Computed values

Compound	Space group	Case	Method	Remark	γ_surf [J/m2]
Cu₃Pd	P6₃/mmc, No. 194	(101̄0) facet, slab thickness = 9.0 Å	PBEsol	-	1.72
In₂PdZr	Cmcm, No. 63	(001) facet, slab thickness = 6.9 Å	PBEsol	-	1.58
VWZr₂C₄	R3m, No. 160	(112̄0) facet, slab thickness = 6.3 Å	HSE06	doubtful: it includes the strain energy of another functional's geometry	2.87
Mg2InBi	Pmmn	(100) surface, 10.6 Å film	rev-vdW-DF2	doubtful: it includes the strain energy of another functional's geometry	0.41
Pb₃Li₈	C2/m, No. 12	(110) facet, slab thickness = 4.0 Å	r2SCAN	-	0.57
hcp barium	-	(101̄0) facet, slab thickness = 3.8 Å	optB88-vdW	doubtful: it includes the strain energy of another functional's geometry	0.43
GaCuU	P6₃/mmc, No. 194	(101̄0) facet, slab thickness = 11.9 Å	LDA	-	1.80
Fe₂V₃	P4/mmm, No. 123	(101) facet, slab thickness = 11.2 Å	SevenNet-0 (machine-learned potential)	-	2.43
CoSc₄Sb	C2/c, No. 15	(001) facet, slab thickness = 12.6 Å	SCAN+rVV10	doubtful: it includes the strain energy of another functional's geometry	1.52
PtLaGe₃	P2/m, No. 10	(100) facet, slab thickness = 4.2 Å	r2SCAN	-	1.02
tristrontium dibismuthide	R3̄c, No. 167	(101̄1) facet, slab thickness = 10.4 Å	r2SCAN+SOC	doubtful: it includes the strain energy of another functional's geometry	0.51
MoCo3Ni4	I4/mmm	(100) surface, 6.9 Å film	HSE06	doubtful: it includes the strain energy of another functional's geometry	2.01
Y₂TeS	R3m, No. 160	(112̄0) facet, slab thickness = 4.0 Å	MS-PBEl	doubtful: it includes the strain energy of another functional's geometry	0.75
Mo₂WNb₃	Cmmm, No. 65	(100) facet, slab thickness = 4.5 Å	r2SCAN+SOC	doubtful: it includes the strain energy of another functional's geometry	2.75
InAgAu	I4mm, No. 107	(110) facet, slab thickness = 10.1 Å	r2SCAN+SOC	doubtful: it includes the strain energy of another functional's geometry	0.50
Ru₄VSc₃	P4/mmm, No. 123	(110) facet, slab thickness = 6.6 Å	r2SCAN	-	2.24